[PBEsol ΔSCF on r2SCAN+rVV10 geometries] pristine anatase TiO2(101), surface Ti atom (bonded to 5 O, and to O of the adsorbate; 0.7 Å below the adsorbate-free surface's top heavy atom) beside intact adsorbed acetic acid, adsorbate coverage of 0.86 per nm² (remark: its calibration, in a metal, may not carry over; less sure for a transition metal in a compound): BE(Ti 2p3/2) relative to E_vac of the surface prior to adsorption (single-line experimental calibration) = 463.12 eV